{"compound": "GaAl4N2P3", "space_group": "I-4m2", "system": "+1% uniaxial strain along [001], other dimensions held", "method": "PET-OMAD-S (machine-learned potential)", "energy relative to the unstrained cell [meV/atom]": 0.686, "uniaxial stress, positive in tension [GPa]": 1.381}
{"compound": "ZrTaSTe3", "space_group": "P3m1", "system": "-1.5% biaxial strain in the (0001) plane", "method": "HSE06+D3(BJ)", "remark": "doubtful", "energy relative to the unstrained cell [meV/atom]": 4.781}
{"compound": "Cs2H6Si", "space_group": "Fm-3m", "system": "+2% uniaxial strain along [001]", "method": "PET-OMAD-S (machine-learned potential)", "energy relative to the unstrained cell [meV/atom]": 0.379, "uniaxial stress, positive in tension [GPa]": 0.387}
{"compound": "Cd2Cu4HfS8Sn", "space_group": "Amm2", "system": "+0.8% uniaxial strain along [100]", "method": "DFT-r2SCAN", "energy relative to the unstrained cell [meV/atom]": 0.268, "uniaxial stress, positive in tension [GPa]": 0.573}